Calculated properties

Task: estimate the r2SCAN meta-GGA result for FeGe2 in I4/mcm.
Answer: E<sub>f</sub> 0.12 eV atom⁻¹

Task: estimate the PET-OMat-S (machine-learned potential) result for rhombohedral SbSe<sub>2</sub> in R-3m (remark: doubtful: it includes the strain energy of another functional's geometry).
Answer: E<sub>f</sub> -0.14 eV atom⁻¹

Q: What does DFT-LDA give for triclinic Ru<sub>2</sub>OsP<sub>12</sub> in P1 (remark: doubtful: it includes the strain energy of another functional's geometry)?
A: The E<sub>f</sub> is -0.51 eV atom⁻¹.

Task: estimate the MACE-MPA-0 (machine-learned potential) result for tetragonal Hf<sub>4</sub>CoAg in P4/mmm.
Answer: E<sub>f</sub> -0.18 eV atom⁻¹

Task: estimate the DFT (PBEsol) result for trigonal Zr<sub>3</sub>TaW<sub>8</sub> in P3m1.
Answer: E<sub>f</sub> -0.06 eV atom⁻¹

Task: estimate the r2SCAN meta-GGA result for monoclinic Sr<sub>3</sub>GaSb<sub>3</sub> in P2<sub>1</sub>/c.
Answer: E<sub>f</sub> -1.07 eV atom⁻¹

Task: estimate the r2SCAN meta-GGA result for orthorhombic Ca<sub>2</sub>YAu<sub>2</sub>AgIn<sub>3</sub> in Amm2.
Answer: E<sub>f</sub> -0.69 eV atom⁻¹

Task: estimate the DFT (PBEsol) result for Nb3Te in Pm-3n.
Answer: E<sub>f</sub> -0.26 eV atom⁻¹

Q: What does DFT (PBEsol) give for CrW5Os2S8 in P1?
A: The E<sub>f</sub> is -0.31 eV atom⁻¹.

Task: estimate the optB88-vdW result for monoclinic ordered Hf<sub>1.75</sub>Ti<sub>0.25</sub>Sn in C2/m (remark: doubtful: it includes the strain energy of another functional's geometry).
Answer: E<sub>f</sub> -0.22 eV atom⁻¹

Q: What does DFT (PBEsol) give for orthorhombic W<sub>2</sub>Pt<sub>3</sub>Pd in Pmm2?
A: The E<sub>f</sub> is -0.32 eV atom⁻¹.

Task: estimate the DFT-LDA result for trigonal SnNi<sub>2</sub>Se<sub>3</sub> in P-3m1 (remark: doubtful: it includes the strain energy of another functional's geometry).
Answer: E<sub>f</sub> -0.25 eV atom⁻¹